DFT results

| Crystal | Space group | Method | Result |
|---|---|---|---|
| rhombohedral silver cobalt palladium selenide (AgCo3Pd2Se8) | R3m, rhombohedral | r²SCAN | elastic tensor component C11 128 GPa; elastic tensor component C12 68.2 GPa; elastic tensor component C13 82.6 GPa; elastic tensor component C33 137 GPa; elastic tensor component C44 22.2 GPa; elastic tensor component C14 1.7 GPa |
| triclinic C20H20Cl2MnN4O2 | P-1, triclinic | r2SCAN+rVV10 | elastic tensor component C44 20.5 GPa; elastic tensor component C55 1.7 GPa; elastic tensor component C66 4.9 GPa; elastic tensor component C14 -0.6 GPa; elastic tensor component C15 -0.1 GPa; elastic tensor component C16 0.4 GPa |
| monoclinic C9H10AgNO2 | P21, monoclinic | r2SCAN+rVV10 | elastic tensor component C44 9.3 GPa; elastic tensor component C55 6.0 GPa; elastic tensor component C66 7.6 GPa; elastic tensor component C15 4.6 GPa; elastic tensor component C25 1.6 GPa; elastic tensor component C35 2.7 GPa |
| triclinic Cu3Se2O6Cl2 | P-1, triclinic | r²SCAN | elastic tensor component C45 0.1 GPa; elastic tensor component C46 1.3 GPa; elastic tensor component C56 -0.4 GPa |
| hexagonal titanium palladium phosphide (Ti2PdP2) | P63/mmc, hexagonal | r²SCAN | elastic tensor component C11 234 GPa; elastic tensor component C12 215 GPa; elastic tensor component C13 95.0 GPa; elastic tensor component C33 175 GPa; elastic tensor component C44 69.0 GPa |
| Ti4MnSb2 | I4/mcm | r²SCAN | elastic tensor component C11 155 GPa; elastic tensor component C12 43.5 GPa; elastic tensor component C13 42.5 GPa; elastic tensor component C33 190 GPa; elastic tensor component C44 52.6 GPa; elastic tensor component C66 66.0 GPa |
| monoclinic barium cerium copper sulfide (Ba2CeCu2S5) | C2/m, monoclinic | r²SCAN | elastic tensor component C46 4.1 GPa |
| triclinic Li6Be3B4O12 | P-1, triclinic | r²SCAN | elastic tensor component C24 -25.1 GPa; elastic tensor component C25 -2.6 GPa; elastic tensor component C26 3.2 GPa; elastic tensor component C34 -52.2 GPa; elastic tensor component C35 1.7 GPa; elastic tensor component C36 -0.8 GPa |
| ScAgAlSn | Pmmm | r²SCAN | elastic tensor component C11 148 GPa; elastic tensor component C12 61.1 GPa; elastic tensor component C13 51.4 GPa; elastic tensor component C22 143 GPa; elastic tensor component C23 62.8 GPa; elastic tensor component C33 134 GPa |
| β-calcium metaphosphate | - | r²SCAN | elastic tensor component C11 113 GPa; elastic tensor component C12 26.7 GPa; elastic tensor component C13 31.4 GPa; elastic tensor component C22 103 GPa; elastic tensor component C23 38.9 GPa; elastic tensor component C33 99.2 GPa |
| BiCu(PO4)2 | P21/m | r²SCAN | elastic tensor component C44 29.6 GPa; elastic tensor component C55 25.5 GPa; elastic tensor component C66 15.4 GPa; elastic tensor component C15 5.5 GPa; elastic tensor component C25 15.6 GPa; elastic tensor component C35 14.1 GPa |
| triclinic C16H12K2N4O22U | P-1, triclinic | r2SCAN+U | elastic tensor component C24 -1.3 GPa; elastic tensor component C25 -0.1 GPa; elastic tensor component C26 -11.4 GPa; elastic tensor component C34 -4.1 GPa; elastic tensor component C35 -9.0 GPa; elastic tensor component C36 -2.8 GPa |
| monoclinic barium silver titanium fluoride (BaAg2TiF8) | P2/m, monoclinic | r²SCAN | elastic tensor component C11 74.6 GPa; elastic tensor component C12 35.3 GPa; elastic tensor component C13 28.8 GPa; elastic tensor component C22 110 GPa; elastic tensor component C23 31.5 GPa; elastic tensor component C33 55.1 GPa |
| monoclinic intermetallic Ti2Mo6Al | C2/m, monoclinic | r²SCAN | elastic tensor component C11 309 GPa; elastic tensor component C12 170 GPa; elastic tensor component C13 146 GPa; elastic tensor component C22 305 GPa; elastic tensor component C23 151 GPa; elastic tensor component C33 345 GPa |
| Y4CoRh3 | P4/mmm | r²SCAN | elastic tensor component C11 167 GPa; elastic tensor component C12 79.1 GPa; elastic tensor component C13 68.1 GPa; elastic tensor component C33 168 GPa; elastic tensor component C44 39.7 GPa; elastic tensor component C66 40.8 GPa |
| hexagonal NbHfCS | P-6m2, hexagonal | r²SCAN | elastic tensor component C11 340 GPa; elastic tensor component C12 102 GPa; elastic tensor component C13 127 GPa; elastic tensor component C33 357 GPa; elastic tensor component C44 141 GPa |
| rhombohedral yttrium indium selenide (YInSe2) | R3m, rhombohedral | r2SCAN+rVV10 | elastic tensor component C11 70.0 GPa; elastic tensor component C12 25.0 GPa; elastic tensor component C13 25.7 GPa; elastic tensor component C33 80.1 GPa; elastic tensor component C44 17.4 GPa; elastic tensor component C14 -2.1 GPa |
| triclinic C24H28B2N16O2Sr | P-1, triclinic | r2SCAN+rVV10 | elastic tensor component C45 -2.2 GPa; elastic tensor component C46 -1.3 GPa; elastic tensor component C56 -4.2 GPa |
| Sc3AsO7 | C2221 | r²SCAN | elastic tensor component C11 253 GPa; elastic tensor component C12 92.9 GPa; elastic tensor component C13 147 GPa; elastic tensor component C22 383 GPa; elastic tensor component C23 120 GPa; elastic tensor component C33 374 GPa |
| monoclinic Y6SiSe5 | C2/m, monoclinic | r²SCAN | elastic tensor component C44 63.7 GPa; elastic tensor component C55 63.7 GPa; elastic tensor component C66 47.5 GPa; elastic tensor component C15 -21.4 GPa; elastic tensor component C25 21.7 GPa; elastic tensor component C35 0.8 GPa |
| rhombohedral BaLaB2O6 | R-3, rhombohedral | r²SCAN | elastic tensor component C15 -4.2 GPa |
| FePd2Au3 | P-1 | r²SCAN | elastic tensor component C45 3.0 GPa; elastic tensor component C46 3.0 GPa; elastic tensor component C56 -3.7 GPa |
| monoclinic FeGa2P3O12 | C2, monoclinic | r2SCAN+U | elastic tensor component C46 -5.4 GPa |
| tetragonal CuIrLa2As2O2 | P-4m2, tetragonal | r²SCAN | elastic tensor component C11 174 GPa; elastic tensor component C12 61.1 GPa; elastic tensor component C13 71.5 GPa; elastic tensor component C33 111 GPa; elastic tensor component C44 32.6 GPa; elastic tensor component C66 41.2 GPa |